Relaxed structures from a DFT study of interstitial O near the interface of HfO2/SiO2 on Si(110)

They can include metastable forms and reference structures, such as a clean host or a free molecule. Learned potentials proposed many of the starting structures, and made any amorphous part.

A periodic cell (H4Hf34O131Si122), relaxed in r2SCAN:
291
Lattice="10.8885 0 0 0 11.549 0 -0.6497 0.8591 35.8661" pbc="T T T"
Si 2.398 5.858 0.152
Si 6.708 7.973 0.245
Si 2.546 9.857 0.227
Si 6.757 3.963 0.33
Si 8.02 5.999 0.254
Si 1.173 7.911 0.309
Si 7.902 10.035 0.323
Si 2.585 2.135 0.447
Si 1.235 0.223 0.541
Si 6.495 0.375 0.51
Si 8.097 2.05 0.505
Si 1.106 3.942 0.513
Si 3.922 5.964 2.067
Si 5.303 7.908 2.17
Si 3.883 9.8 2.209
Si 5.352 4.07 2.258
Si 9.333 5.976 2.255
Si 10.72 7.913 2.274
Si 9.327 9.851 2.255
Si 5.178 0.205 2.388
Si 10.769 0.166 2.436
Si 9.438 2.095 2.402
Si 3.929 2.18 2.358
Si 10.696 4.053 2.425
Si 2.589 5.985 4.103
Si 6.637 0.184 4.232
Si 7.986 2.117 4.245
Si 6.659 4.07 4.214
Si 8.007 5.993 4.196
Si 1.186 7.89 4.201
Si 6.615 7.891 4.15
Si 2.566 9.792 4.188
Si 7.992 9.806 4.2
Si 1.245 0.184 4.295
Si 2.542 2.157 4.253
Si 1.204 4.087 4.291
Si 5.278 0.197 6.142
Si 3.931 2.135 6.147
Si 5.285 4.061 6.126
Si 3.912 5.977 6.085
Si 9.357 5.987 6.131
Si 5.279 7.889 6.089
Si 10.739 7.892 6.146
Si 3.933 9.811 6.121
Si 9.356 9.809 6.137
Si 10.72 0.191 6.153
Si 9.364 2.128 6.171
Si 10.721 4.066 6.209
Si 1.223 0.191 8.027
Si 7.988 5.983 8.04
Si 6.607 7.888 8.025
Si 6.629 0.202 8.065
Si 2.572 2.129 8.068
Si 7.998 2.128 8.102
Si 1.207 4.048 8.133
Si 6.635 4.051 8.057
Si 2.578 5.962 8.062
Si 1.226 7.901 8.062
Si 2.583 9.821 8.064
Si 7.973 9.807 8.061
Si 9.411 5.996 9.909
Si 10.695 11.726 9.869
Si 3.89 2.135 10.021
Si 9.401 2.121 10.015
Si 5.308 4.026 10.004
Si 3.914 5.93 10.03
Si -0.14 7.917 9.974
Si 5.246 7.884 9.952
Si 3.908 9.825 10.036
Si 9.347 9.814 9.978
Si 5.268 11.751 9.986
Si -0.165 4.071 10.067
Si 2.362 2.167 11.849
Si 6.852 4.017 11.811
Si 8.086 5.994 11.804
Si 6.698 7.875 11.783
Si 1.118 11.729 11.755
Si 1.24 7.868 11.887
Si 8.033 9.819 11.949
Si 6.668 11.767 11.867
Si 8.11 2.054 11.99
Si 2.541 5.939 11.986
Si 2.521 9.844 11.98
Si 1.024 4.068 12.127
Si 5.365 4.096 13.532
Si 5.151 0.44 13.623
Si 3.822 2.339 13.6
Si 5.379 8.003 13.683
Si -0.129 11.707 13.71
Si 4.062 6.005 13.801
Si 9.277 5.992 13.813
Si -0.074 7.774 13.801
Si 4.099 9.924 13.762
Si 9.492 9.682 13.853
Si 9.224 1.89 14.126
Si 10.441 3.987 14.158
O 1.24 11.851 14.68
H 5.86 0.72 14.874
H 8.283 6.209 14.903
O 6.359 8.319 14.966
O 3.27 2.78 15.13
O 5.62 3.949 15.205
O 0.833 7.783 15.21
O 3.492 5.476 15.293
O 8.756 9.33 15.298
O 8.248 1.464 15.419
O 3.862 9.709 15.393
O 0.257 4.227 15.662
Si 4.091 4.03 15.843
Si 7.272 9.219 15.941
O 6.837 10.778 16.116
Si 1.244 11.526 16.252
O 0.424 10.139 16.391
Si 7.611 0.569 16.638
Si 0.92 8.61 16.589
Si 3.441 9.911 16.918
O 0.476 1.134 17.016
O 2.684 11.348 16.952
Si -0.13 4.499 17.198
O 2.417 8.674 17.209
O 4.034 3.924 17.434
O 9.407 5.392 17.357
O 7.184 8.484 17.363
O 6.528 1.403 17.538
O -0.052 8.022 17.71
O 8.775 11.627 17.663
O 10.405 3.164 18.036
O 1.064 5.249 18.001
O 4.524 9.926 18.123
Si 0.459 1.92 18.403
O 7.049 5.874 18.646
Si 8.64 5.755 18.711
O 1.925 2.3 19.001
Si 6.507 1.796 19.118
O 8.972 7.33 19.176
Hf 6.844 7.929 19.191
Hf 3.636 3.721 19.344
Si 10.472 7.999 19.263
O 7.307 3.157 19.351
Hf 9.1 11.128 19.525
Si 1.242 5.535 19.61
O -0.126 1.012 19.654
O 4.993 2.06 19.745
O 4.768 7.902 19.676
Si 4.211 9.476 19.673
O 2.827 5.578 19.853
O 7.691 9.62 19.904
O 7.244 0.608 19.996
O 0.57 6.967 20.012
O 10.365 9.439 20
O 8.998 4.981 20.092
O 2.71 9.788 20.131
O 0.573 4.333 20.458
O 5.016 4.774 20.496
Hf 6.995 4.552 20.726
O 5.201 10.117 20.78
O 6.701 6.707 21.021
Hf 1.599 1.478 21.068
O 2.972 2.969 21.135
Hf 4.488 6.634 21.429
Hf 6.883 10.755 21.637
O 9.019 11.279 21.574
O 3.152 12.032 21.774
Hf 10.1 4.615 21.913
Hf 4.581 2.12 21.958
O 3.082 7.957 22.024
O 0.692 11.197 22.035
O 6.38 3.073 22.061
O 9.532 7.452 22.082
Hf 2.463 9.988 22.145
Hf 9.973 9.422 22.263
O 8.09 5.01 22.543
O 7.782 9.201 22.614
O 5.637 12.045 22.613
O 9.428 2.83 22.679
O 0.996 2.173 22.825
O 3.412 5.558 22.807
Hf 7.735 7.12 22.827
O 0.527 5.528 22.944
O 0.929 8.758 22.95
O 5.605 7.413 23.1
Hf 10.149 0.868 23.235
Hf 1.782 6.954 23.454
O 3.776 2.86 23.727
Hf 7.57 2.935 23.748
O 3.746 10.041 23.751
O 8.223 0.954 23.903
O 9.754 10.444 23.977
O 6.011 4.684 24.433
Hf 4.036 4.817 24.544
O 6.24 10.199 24.546
Hf 4.859 8.522 24.605
Hf 4.913 11.739 24.561
Hf 1.889 2.301 24.75
O 6.083 1.881 24.81
O 8.387 6.79 24.762
O 3.337 7.137 24.821
O 0.175 1.146 25.012
O 3.088 0.778 25.267
O 2.107 4.266 25.264
O 0.676 6.665 25.329
Hf 8.179 10.744 25.315
O 7.99 3.546 25.63
Hf 7.186 5.477 26.005
O 5.882 7.096 25.975
Hf 9.874 7.352 26.139
O 0.048 9.243 26.102
O 9.457 9.316 26.305
O 8.852 12.125 26.506
O 3.909 5.413 26.635
O 4.5 9.243 26.575
O 5.24 11.822 26.617
Hf 6.487 2.376 26.751
Hf 1.758 5.655 26.819
O 1.587 2.075 26.893
O 7.306 9.905 26.946
O 4.435 2.609 27.144
Hf -0.102 12.084 27.072
O 8.65 6.122 27.292
Hf 3.268 0.835 27.432
O 6.271 4.311 27.399
Hf 4.467 7.339 27.434
O 2.455 7.544 27.548
O 1.799 10.925 27.452
O 0.162 4.622 27.581
Hf 5.711 10.22 27.9
O -0.094 7.332 28.008
Hf 1.117 9.066 28.142
Hf 4.42 4.184 28.421
O -0.408 1.748 28.527
O 6.788 1.68 28.544
O 2.484 4.564 28.49
O -0.492 10.48 28.476
Hf 1.051 3.051 28.724
O 5.382 8.504 28.904
Hf 9.8 5.667 28.991
O 4.903 6.071 29.013
O 4.337 11.467 29.022
O 2.685 1.874 29.264
O 8.049 11.321 29.627
O 8.253 4.635 29.731
Si 9.506 10.643 29.826
Si 7.317 1.176 29.976
O 1.698 8.952 30.003
O 0.211 4.359 30.146
O 4.728 3.306 30.306
O 9.158 9.169 30.286
Hf 4.137 1.156 30.606
O 8.352 2.209 30.634
Hf 5.341 7.231 30.622
O 9.729 6.746 30.653
O 6.057 0.916 30.948
O -0.481 11.456 30.887
Si 8.179 3.76 31.079
O 7.204 7.541 31.055
Si 8.768 7.909 31.194
O 3.958 8.414 31.315
Si 2.356 8.495 31.417
O 0.43 2.311 31.616
Si 0.063 3.899 31.712
Si 5.206 4.06 31.712
O 4.824 5.603 31.702
O 6.802 3.92 31.903
O 1.788 7.038 31.862
Si -0.222 0.896 32.12
O 9.402 4.091 32.118
O 3.294 11.774 32.112
O 1.959 9.514 32.604
O 1.116 4.657 32.671
O 9.001 8.367 32.732
O 4.427 3.097 32.792
O 9.282 1.125 32.918
Si 1.294 6.211 33.148
Si 2.272 11.014 33.111
O 0.863 11.799 33.113
O -0.175 6.641 33.64
Si 9.583 7.697 34.059
Si 4.352 3.054 34.424
O 2.28 6.433 34.442
Si 8.957 1.161 34.491
O 2.75 10.906 34.672
O 8.129 2.499 34.902
O 2.808 3.065 34.901
O 5.113 4.406 34.927
O 8.421 6.896 34.853
H 5.15 8.806 34.924
O 8.181 11.335 34.885
O 5.031 1.686 34.985
O 10.252 8.845 34.987
O -0.517 1.275 35.226
H -0.497 4.626 35.246

A periodic cell (H4Hf34O131Si122), relaxed in r2SCAN:
291
Lattice="10.8885 0 0 0 11.549 0 -0.6497 0.8591 35.8661" pbc="T T T"
Si 2.372 5.848 0.161
Si 2.523 9.863 0.235
Si 6.728 3.964 0.331
Si 7.993 6 0.265
Si 1.156 7.909 0.302
Si 6.692 7.981 0.257
Si 7.886 10.041 0.358
Si 6.475 0.38 0.525
Si 2.572 2.14 0.478
Si 8.072 2.06 0.539
Si 1.082 3.938 0.539
Si 1.223 0.23 0.57
Si 3.904 5.969 2.072
Si 5.288 7.912 2.179
Si 3.869 9.804 2.211
Si 5.335 4.079 2.265
Si 9.314 5.983 2.263
Si 10.706 7.917 2.273
Si 9.311 9.853 2.28
Si 5.16 0.211 2.401
Si 9.415 2.106 2.429
Si 3.919 2.189 2.38
Si 10.673 4.061 2.446
Si 10.744 0.175 2.451
Si 2.576 5.996 4.109
Si 6.624 0.192 4.242
Si 6.646 4.082 4.219
Si 7.995 6.004 4.207
Si 1.173 7.899 4.2
Si 6.601 7.899 4.159
Si 2.552 9.802 4.189
Si 7.978 9.814 4.218
Si 1.232 0.194 4.3
Si 7.967 2.127 4.266
Si 2.527 2.168 4.268
Si 1.192 4.099 4.303
Si 5.274 4.076 6.13
Si 3.902 5.991 6.09
Si 9.349 6 6.138
Si 5.269 7.902 6.096
Si 10.731 7.906 6.146
Si 3.923 9.824 6.12
Si 9.349 9.822 6.147
Si 5.267 0.21 6.151
Si 10.712 0.205 6.16
Si 3.923 2.148 6.156
Si 9.357 2.142 6.18
Si 10.713 4.081 6.22
Si 1.221 0.209 8.029
Si 7.982 5.999 8.045
Si 6.602 7.905 8.029
Si 6.624 0.22 8.07
Si 2.569 2.147 8.077
Si 7.992 2.147 8.106
Si 1.205 4.066 8.14
Si 6.63 4.068 8.057
Si 2.574 5.979 8.068
Si 1.223 7.918 8.058
Si 2.579 9.837 8.062
Si 7.967 9.825 8.067
Si 9.41 6.013 9.91
Si 10.692 11.749 9.866
Si 9.401 2.144 10.012
Si 3.892 2.158 10.027
Si 5.31 4.048 10.007
Si 3.915 5.95 10.033
Si -0.144 7.936 9.964
Si 5.247 7.903 9.956
Si 3.911 9.846 10.027
Si 9.347 9.836 9.977
Si 5.269 11.774 9.991
Si -0.163 4.092 10.073
Si 1.12 11.758 11.748
Si 6.858 4.043 11.81
Si 8.097 6.016 11.812
Si 6.709 7.895 11.781
Si 2.368 2.192 11.856
Si 1.243 7.888 11.866
Si 8.034 9.845 11.944
Si 6.673 11.794 11.871
Si 8.117 2.081 11.985
Si 2.549 5.964 11.992
Si 2.513 9.866 11.957
Si 1.031 4.095 12.132
Si 5.373 4.119 13.531
Si 5.147 0.454 13.618
Si 3.831 2.363 13.607
Si 5.389 8.031 13.676
Si 4.091 9.939 13.723
Si -0.118 11.739 13.706
Si 4.074 6.031 13.809
Si 9.293 6.028 13.822
Si -0.064 7.817 13.78
Si 9.499 9.719 13.836
Si 9.239 1.93 14.113
Si 10.46 4.023 14.166
O 1.257 11.87 14.668
H 5.835 0.689 14.891
H 8.301 6.25 14.913
O 6.361 8.383 14.955
O 3.288 2.804 15.139
O 5.64 3.972 15.201
O 0.871 7.856 15.169
O 3.513 5.499 15.303
O 8.772 9.369 15.284
O 3.837 9.71 15.346
O 8.24 1.51 15.385
O 0.285 4.258 15.668
Si 4.116 4.053 15.851
Si 7.293 9.257 15.936
O 6.866 10.816 16.138
Si 1.284 11.567 16.244
O 0.447 10.191 16.417
Si 7.634 0.624 16.624
Si 0.945 8.655 16.563
Si 3.467 9.928 16.881
O 2.733 11.377 16.923
O 0.559 1.205 17.003
Si -0.085 4.529 17.208
O 2.435 8.705 17.199
O 7.229 8.489 17.339
O 4.075 3.943 17.441
O 9.451 5.413 17.376
O 6.56 1.465 17.527
O 8.831 11.71 17.62
O -0.033 8.023 17.655
O 1.111 5.273 18.013
O 10.455 3.2 18.056
O 4.577 9.93 18.058
Si 0.526 1.965 18.404
Si 8.691 5.773 18.735
O 7.103 5.902 18.651
O 1.98 2.361 19.021
Si 6.553 1.846 19.111
O 9.034 7.351 19.183
Hf 6.909 7.954 19.176
Si 10.531 8.026 19.215
O 7.353 3.206 19.358
Hf 3.708 3.741 19.36
Hf 9.17 11.174 19.468
O -0.055 1.042 19.636
Si 1.304 5.576 19.617
O 4.833 7.925 19.635
Si 4.271 9.498 19.613
O 5.049 2.087 19.766
O 2.891 5.604 19.85
O 7.767 9.665 19.832
O 10.429 9.473 19.937
O 7.308 0.649 19.953
O 0.652 7.03 19.983
O 9.044 5.021 20.131
O 2.779 9.848 20.073
O 0.621 4.425 20.521
O 5.087 4.804 20.493
O 5.267 10.155 20.704
Hf 7.055 4.58 20.76
O 6.764 6.741 21.019
Hf 1.661 1.517 21.075
O 3.05 3.004 21.164
Hf 4.565 6.662 21.395
O 9.081 11.331 21.504
Hf 6.947 10.793 21.557
O 3.233 0.525 21.768
O 3.182 8.02 21.931
Hf 4.63 2.137 22.02
Hf 10.148 4.738 21.979
O 0.78 11.256 21.962
O 6.436 3.089 22.077
O 9.6 7.438 22.113
Hf 2.57 10.047 22.09
Hf 10.043 9.426 22.164
O 7.828 9.23 22.516
O 8.119 5.068 22.616
O 5.712 12.022 22.619
O 9.485 2.905 22.684
O 3.45 5.605 22.776
O 1.015 8.837 22.823
O 1.05 2.17 22.851
Hf 7.771 7.174 22.859
O 0.591 5.611 23.035
O 5.654 7.433 23.075
Hf 10.188 0.9 23.161
Hf 1.887 7.051 23.338
O 3.881 10.042 23.712
O 3.749 2.87 23.766
Hf 7.624 2.94 23.76
O 9.799 10.48 23.817
O 8.293 0.979 23.911
O 5.935 4.716 24.426
Hf 3.973 4.826 24.539
Hf 4.955 8.496 24.611
O 6.388 10.153 24.624
Hf 5.048 11.683 24.585
O 6.076 1.91 24.762
Hf 1.906 2.219 24.795
O 3.398 7.225 24.752
O 8.147 7.046 24.876
O 0.164 1.059 24.992
O 3.197 0.704 25.301
O 1.967 4.206 25.259
O 1.06 7.109 25.316
Hf 8.355 10.669 25.275
O 7.964 3.569 25.646
O -0.209 6.454 25.673
Hf 7.098 5.468 26.005
O 5.755 7.044 26.026
O 10.018 9.635 26.116
Hf 9.192 7.881 26.542
O 8.706 12.074 26.541
O 3.755 5.411 26.582
O 4.535 9.265 26.594
O 5.525 11.763 26.63
Hf 6.476 2.314 26.742
Hf 1.496 5.574 26.751
O 1.556 1.932 26.894
O 7.571 9.343 26.894
Hf -0.163 11.923 27.021
O 4.391 2.459 27.179
O 6.122 4.273 27.316
Hf 3.242 0.691 27.428
Hf 4.295 7.309 27.418
O 1.7 10.782 27.41
O 8.331 6.22 27.493
O -0.027 4.57 27.673
O 2.279 7.447 27.67
Hf 5.913 10.071 27.827
O -0.415 7.567 28.124
Hf 4.307 4.122 28.348
O 2.354 4.404 28.343
Hf 1.031 9.005 28.271
O -0.476 1.626 28.468
O 6.767 1.845 28.604
O 10.319 10.42 28.557
Hf 0.942 2.938 28.751
O 5.393 8.446 28.87
O 4.391 11.331 28.945
Hf 9.652 5.648 29.006
O 4.742 6.028 28.968
O 2.587 1.683 29.248
O 7.89 11.274 29.458
O 8.196 4.536 29.757
Si 9.336 10.585 29.825
Si 7.25 1.156 29.957
O 1.631 8.948 30.099
O 0.156 4.308 30.165
O 4.591 3.221 30.267
O 8.887 9.134 30.282
Hf 4.089 1.024 30.538
Hf 5.275 7.145 30.587
O 8.34 2.096 30.672
O 9.654 6.718 30.687
O 6.008 0.862 30.936
O 10.167 11.397 30.929
Si 8.125 3.652 31.1
O 7.115 7.408 31.132
Si 8.66 7.853 31.227
O 3.922 8.346 31.298
Si 2.329 8.425 31.476
O 0.361 2.24 31.582
O 4.764 5.514 31.643
Si 0 3.837 31.718
Si 5.118 3.963 31.664
O 6.713 3.792 31.862
O 1.76 6.958 31.874
Si -0.319 0.844 32.116
O 9.337 4.016 32.139
O 3.238 11.682 32.065
O 1.042 4.589 32.7
O 8.951 8.358 32.74
O 1.972 9.417 32.696
O 4.356 3.06 32.8
O 9.235 1.137 32.965
O 0.791 11.696 33.042
Si 2.225 10.961 33.103
Si 1.241 6.146 33.163
O -0.221 6.619 33.633
Si 9.552 7.686 34.061
Si 4.326 3.043 34.43
O 2.232 6.381 34.45
Si 8.956 1.173 34.54
O 2.699 10.947 34.667
O 2.789 3.061 34.932
O 5.096 4.396 34.923
O 8.397 6.891 34.868
H 5.135 8.824 34.935
O 8.192 11.343 34.944
O 5.018 1.682 34.995
O 8.135 2.51 34.955
O 10.239 8.835 34.976
O -0.489 1.286 35.218
H -0.514 4.62 35.267

A periodic cell (H4Hf34O131Si122), relaxed in r2SCAN:
291
Lattice="10.8885 0 0 0 11.549 0 -0.6497 0.8591 35.8661" pbc="T T T"
Si 2.39 5.846 0.177
Si 2.552 9.858 0.228
Si 6.754 3.97 0.344
Si 8.022 6.001 0.271
Si 1.17 7.909 0.287
Si 6.725 7.986 0.253
Si 7.92 10.051 0.346
Si 6.507 0.384 0.534
Si 2.607 2.143 0.475
Si 1.104 3.933 0.549
Si 1.265 0.229 0.584
Si 8.1 2.069 0.558
Si 3.924 5.974 2.082
Si 5.315 7.915 2.179
Si 3.891 9.802 2.212
Si 5.354 4.083 2.273
Si 9.334 5.986 2.272
Si 10.725 7.921 2.267
Si 9.334 9.86 2.277
Si 5.182 0.211 2.405
Si 9.437 2.107 2.448
Si 3.941 2.192 2.385
Si 10.771 0.178 2.459
Si 10.693 4.062 2.456
Si 2.591 6 4.117
Si 6.661 4.086 4.229
Si 8.012 6.007 4.214
Si 1.187 7.903 4.201
Si 6.619 7.902 4.163
Si 2.57 9.803 4.193
Si 7.995 9.818 4.218
Si 1.25 0.196 4.313
Si 6.637 0.193 4.252
Si 7.98 2.128 4.278
Si 2.544 2.17 4.273
Si 1.209 4.102 4.313
Si 5.284 4.079 6.139
Si 3.912 5.995 6.099
Si 9.36 6.003 6.147
Si 5.28 7.906 6.1
Si 10.741 7.909 6.149
Si 3.932 9.825 6.13
Si 5.276 0.212 6.16
Si 10.722 0.207 6.169
Si 9.366 2.144 6.192
Si 3.933 2.151 6.164
Si 10.723 4.083 6.228
Si 9.358 9.825 6.153
Si 1.224 0.212 8.041
Si 6.607 7.908 8.034
Si 6.628 0.222 8.082
Si 2.572 2.149 8.084
Si 7.997 2.149 8.117
Si 6.634 4.071 8.07
Si 2.576 5.983 8.073
Si 7.987 6.002 8.053
Si 1.225 7.921 8.067
Si 2.583 9.84 8.073
Si 7.972 9.828 8.074
Si 1.208 4.068 8.151
Si 9.408 6.016 9.922
Si 10.692 11.751 9.879
Si 9.399 2.145 10.025
Si 3.889 2.16 10.037
Si 5.307 4.05 10.018
Si 3.913 5.953 10.039
Si -0.146 7.94 9.975
Si 5.245 7.907 9.957
Si 3.908 9.849 10.043
Si 9.344 9.839 9.989
Si 5.267 11.776 10.003
Si -0.166 4.094 10.084
Si 6.847 4.045 11.827
Si 8.085 6.019 11.819
Si 6.698 7.9 11.785
Si 1.115 11.758 11.764
Si 2.361 2.194 11.864
Si 1.236 7.892 11.882
Si 6.663 11.798 11.89
Si 8.11 2.086 11.996
Si 2.538 5.965 11.992
Si 8.025 9.849 11.957
Si 2.512 9.868 11.979
Si 1.022 4.096 12.145
Si 5.135 0.459 13.64
Si 3.817 2.366 13.62
Si 5.359 4.122 13.55
Si 5.372 8.029 13.677
Si -0.131 11.743 13.719
Si 4.056 6.033 13.806
Si 9.278 6.026 13.828
Si -0.082 7.815 13.79
Si 4.082 9.942 13.759
Si 9.485 9.718 13.856
Si 9.224 1.931 14.127
Si 10.45 4.028 14.186
O 1.243 11.894 14.683
H 5.82 0.718 14.909
H 8.286 6.247 14.919
O 6.358 8.353 14.949
O 3.262 2.813 15.146
O 5.608 3.986 15.225
O 0.832 7.849 15.194
O 3.48 5.512 15.297
O 8.76 9.346 15.303
O 8.213 1.5 15.386
O 3.831 9.711 15.385
O 0.27 4.28 15.69
Si 4.078 4.07 15.858
Si 7.273 9.231 15.941
O 6.844 10.79 16.124
Si 1.252 11.583 16.258
O 0.412 10.207 16.402
Si 7.59 0.608 16.614
Si 0.892 8.67 16.575
Si 3.424 9.927 16.913
O 2.694 11.38 16.95
O 0.507 1.209 17.017
Si -0.114 4.553 17.228
O 2.38 8.71 17.215
O 7.172 8.465 17.344
O 4.007 3.977 17.45
O 9.434 5.459 17.382
O 6.485 1.431 17.496
O 8.773 11.722 17.638
O -0.111 8.075 17.667
O 10.389 3.22 18.055
O 1.085 5.28 18.054
O 4.517 9.917 18.108
Si 0.44 1.973 18.415
O 7.054 5.892 18.64
Si 8.645 5.785 18.734
O 1.886 2.387 19.038
Si 6.471 1.829 19.074
O 8.961 7.365 19.201
Hf 6.83 7.94 19.183
Si 10.447 8.063 19.224
O 7.273 3.19 19.3
Hf 3.599 3.776 19.36
Hf 9.051 11.19 19.499
O -0.145 1.055 19.649
O 4.951 2.093 19.697
Si 1.249 5.635 19.653
O 4.767 7.907 19.689
Si 4.196 9.468 19.656
O 7.636 9.688 19.802
O 2.834 5.655 19.912
O 7.184 0.643 19.969
O 0.592 7.088 19.981
O 10.309 9.491 19.975
O 8.99 5.017 20.118
O 2.685 9.743 20.099
O 5.004 4.781 20.502
O 0.565 4.501 20.569
Hf 6.996 4.561 20.709
O 5.154 10.147 20.771
O 6.669 6.694 21.02
Hf 1.561 1.531 21.087
O 2.966 3.013 21.168
Hf 4.484 6.623 21.455
O 8.964 11.33 21.538
Hf 6.863 10.732 21.611
O 3.147 12.044 21.632
Hf 4.592 2.07 21.87
O 6.377 3.064 22.014
Hf 10.12 4.881 22.023
O 0.672 11.251 21.992
O 9.57 7.309 22.132
O 3.082 7.971 22.067
Hf 2.481 10.051 22.095
Hf 9.945 9.397 22.203
O 7.8 9.101 22.366
O 8.052 5.035 22.574
O 5.668 12.06 22.625
O 9.496 2.96 22.671
O 1.028 2.114 22.91
Hf 7.692 7.121 22.853
O 0.927 8.871 22.864
O 3.497 5.59 22.962
O 0.628 5.617 23.13
O 5.587 7.46 23.082
Hf 10.096 0.904 23.197
Hf 1.801 7.14 23.521
O 3.783 2.662 23.71
Hf 7.607 3.072 23.695
O 3.804 10.129 23.679
O 9.553 10.447 23.833
O 8.232 1.078 23.957
O 6.064 4.718 24.346
O 6.364 10.144 24.374
Hf 4.091 4.543 24.503
Hf 4.834 8.588 24.549
Hf 5.131 11.809 24.595
Hf 1.904 2.082 24.808
O 6.082 2.069 24.84
O 8.256 7.005 24.819
O 0.151 0.947 25.002
O 3.199 7.419 24.967
O 0.334 7.655 25.164
O 2.073 4.047 25.254
O 3.273 0.641 25.39
Hf 8.198 10.784 25.398
O 8.156 3.631 25.563
O 0.098 6.346 25.815
O 5.782 7.029 25.932
Hf 7.183 5.488 25.989
O 9.932 9.921 26.221
Hf 9.436 7.899 26.342
O 6.158 11.652 26.436
O 3.889 5.271 26.505
O 8.678 0.793 26.588
O 4.605 9.309 26.552
Hf 6.961 2.172 26.691
Hf 1.734 5.371 26.825
O 7.587 9.296 26.801
O 1.514 1.856 26.921
Hf -0.177 11.852 27.044
O 4.458 2.245 27.234
O 6.293 4.151 27.221
Hf 4.359 7.25 27.321
O 8.458 6.275 27.39
O 1.708 10.698 27.379
Hf 3.161 0.667 27.497
O 2.305 7.305 27.61
O 0.106 4.541 27.692
Hf 5.991 10.017 27.805
O -0.398 7.65 28.083
Hf 4.532 3.945 28.267
O 2.523 4.186 28.326
Hf 1.109 8.955 28.282
O -0.447 1.573 28.532
O 6.735 1.919 28.647
O -0.455 10.386 28.664
Hf 0.964 2.867 28.841
O 5.425 8.372 28.802
O 4.496 11.31 28.841
Hf 9.727 5.698 28.924
O 4.826 5.946 28.853
O 2.549 1.534 29.323
O 7.978 11.319 29.367
O 8.297 4.54 29.674
Si 7.301 1.163 29.93
Si 9.366 10.571 29.85
O 1.753 8.88 30.088
O 0.246 4.359 30.156
O 4.627 3.117 30.258
O 8.789 9.161 30.303
Hf 4.183 0.962 30.511
Hf 5.311 7.065 30.503
O 9.709 6.76 30.612
O 8.386 2.106 30.655
O 6.096 0.775 30.929
Si 8.178 3.676 31.031
O 10.146 11.366 31.001
O 7.144 7.296 31.083
Si 8.663 7.826 31.194
O 4.014 8.289 31.297
O 0.38 2.258 31.5
Si 2.425 8.392 31.487
Si 5.143 3.923 31.625
O 4.735 5.457 31.555
Si 0.041 3.867 31.693
O 6.752 3.827 31.767
O 1.828 6.944 31.904
Si -0.274 0.869 32.107
O 9.373 4.053 32.087
O 3.344 11.663 32.065
O 1.075 4.574 32.716
O 8.946 8.298 32.72
O 2.046 9.425 32.668
O 4.427 3.048 32.806
O 9.31 1.212 32.982
O 0.881 11.746 33
Si 2.293 10.968 33.086
Si 1.283 6.131 33.179
O -0.186 6.607 33.623
Si 9.575 7.664 34.047
Si 4.368 3.047 34.432
Si 8.998 1.197 34.549
O 2.262 6.366 34.474
O 2.731 10.944 34.662
O 2.828 3.068 34.93
O 5.133 4.402 34.928
O 8.436 6.874 34.881
O -0.625 8.828 34.947
H 5.166 8.824 34.933
O 8.216 11.368 34.926
O 5.052 1.686 35.005
O 8.182 2.532 34.979
O -0.45 1.269 35.234
H -0.49 4.621 35.275
